PBE0-D3(BJ) on r²SCAN+rVV10 geometries predicts that the reaction Si-O + HCl → Si-Cl + H-O of one molecule with one Si-O bond in glassy La2Si2O7 (local environment of one typical 1.69 Å bond: 4 O around the attacked Si, 2 Si and 1 La around the leaving O, whose remaining bonds make 90° and 135° with that bond) (remark: a learned potential made the glass; the highest of 3 saddles; leaves out any barrier to the bond's final parting) has a calculated gap of the cell at Γ (at the transition state) of 6.01 eV.
PBE0-D3(BJ) on r²SCAN+rVV10 geometries gives the reaction Si-CH3 + HBr → Si-Br + CH4 of one molecule with one Si-CH3 bond in amorphous Si40C44H60 (SiC:H, [H] = 42 at.%) (single typical site, bond length 1.89 Å, first shell of target Si: 4 C, of leaving C: 3 H and 1 Si, angles to the bond at C: 111°, 111°, 112°) (remark: the glass is a bond-switching model) a calculated gap of the cell at Γ (before the molecule comes) of 4.67 eV, a calculated gap of the cell at Γ (with the molecule beside it, before it reacts) of 4.68 eV, a calculated gap of the cell at Γ (at the transition state) of 4.63 eV and a calculated gap of the cell at Γ (in the product) of 4.66 eV.
PBE0-D3(BJ) on r²SCAN+rVV10 geometries predicts that the reaction Si-O + HCl → Si-Cl + H-O of one molecule with one Si-O bond in glassy Hf2Si2O5N2 (at one 1.6 Å bond picked for a low transition state and for a low product, with the attacked Si bonded to 3 O and 1 N, and the leaving O to 1 Si and 1 Hf at an angle of 137° to the bond) (remark: a learned potential made the glass; the attacked bond doesn't fully break; a higher saddle may lie on the way) has a calculated gap of the cell at Γ (at the transition state) of 4.97 eV.
PBE0-D3(BJ) on r²SCAN+rVV10 geometries gives the reaction Nb-O + HCl → Nb-Cl + H-O of one molecule with one Nb-O bond in glassy Nb2O5 (one site chosen for a low-lying TS, d(Nb–O) = 1.79 Å, ∠Nb–O–Nb = 144°, 6 O on the attacked Nb, 2 Nb on the leaving O) (remark: a learned potential made the glass; the molecule falls apart with no barrier; the attacked bond doesn't fully break) a calculated gap of the cell at Γ (in the product) of 4.98 eV.
PBE0-D3(BJ) on r²SCAN+rVV10 geometries predicts that the reaction Si-O + H2 → Si-H + H-O of one molecule with one Si-O bond in low-density amorphous SiO2 (for one 1.64 Å Si–O bond selected for low product energy, attacked Si coordinated by 4 O, leaving O by 2 Si, Si–O–Si angle 134°) (remark: the glass is a bond-switching model) has a calculated gap of the cell at Γ (before the molecule comes) of 8.32 eV, a calculated gap of the cell at Γ (with the molecule beside it, before it reacts) of 8.37 eV, a calculated gap of the cell at Γ (at the transition state) of 7.78 eV and a calculated gap of the cell at Γ (in the product) of 8.37 eV.
PBE0-D3(BJ) on r²SCAN+rVV10 geometries gives the reaction Ta-O + H2S → Ta-SH + H-O of one molecule with one Ta-O bond in glassy Ta2O5 (attack on Ta bonded to 6 O, cleaving one typical 2.02 Å bond to O that bridges 2 Ta at 167°) (remark: a learned potential made the glass) a calculated gap of the cell at Γ (before the molecule comes) of 5.48 eV and a calculated gap of the cell at Γ (with the molecule beside it, before it reacts) of 5.12 eV.
PBE0-D3(BJ) on r²SCAN+rVV10 geometries predicts that the reaction Si-C + HCl → Si-Cl + H-C of one molecule with one Si-C bond in a-SiOCN containing 11 at.% H (Si40O40N18C10H14 cell) (for one representative 1.88 Å Si–C bond, attacked Si coordinated by 2 O and 2 C, leaving C by 2 H and 2 Si, at 106°, 107° and 120° to the breaking bond) (remark: the glass is a bond-switching model) has a calculated gap of the cell at Γ (before the molecule comes) of 6.67 eV, a calculated gap of the cell at Γ (with the molecule beside it, before it reacts) of 6.73 eV, a calculated gap of the cell at Γ (at the transition state) of 6.41 eV and a calculated gap of the cell at Γ (in the product) of 6.68 eV.